Computed values

We ran GGA-PBEsol on BaSrO4 (Cmmm) (remark: doubtful: the cell and its end members may not have kept one structure) and found that its formation energy referenced to the I4/mmm phases of BaO2 and SrO2 is 28.52 meV/atom.
When ordered Ba0.25Sr0.75O2 (Immm) is calculated with r²SCAN+D3(BJ) (remark: doubtful: it includes the strain energy of another functional's geometry), the formation energy referenced to the I4/mmm phases of BaO2 and SrO2 is 18.06 meV/atom.